DFT results

[revPBE+SOC] rock-salt ZrN, +3% (001) biaxial strain: electronic DOS in a window of about ±0.2 eV centered on the Fermi energy = 0.358 states/eV per atom, mean Fermi speed = 9.471 10⁵ m/s